DFT results

Ga2Hf5N3 (space group R-3m, No. 166)
functional: r²SCAN
net spin moment: 0.0 μB per atom

Ni4Ir (space group I4/m, No. 87), (231) surface plane
functional: r²SCAN
work function φ: 4.8 eV

TiV2 (space group P6/mmm)
functional: r²SCAN
theoretical density: 5.62 g/cm3
cohesion energy: 4.54 eV/atom
density of states at the Fermi energy: 1.14 per eV per atom

Ti3SbN (space group Imma, No. 74), (031) surface plane
functional: r²SCAN
surface energy σ: 1.5 J/m²

Sb4Te2S (space group R-3m, No. 166)
functional: HSE06
volume: 31 A^3/atom

TiGe (space group Pnma, No. 62)
functional: PBEsol
bulk modulus B0: 139 GPa

Hf2AlSi (space group Amm2)
functional: derived from the RPA on the volume (on r²SCAN's orbitals)
theoretical density from the RPA equilibrium volume: 9.553 g/cm3

HgGa2Se3 (space group Pmma), start: HSE06
functional: derived from G0W0 from HSE06
Eg(G0W0) − Eg(HSE06): 0.32 eV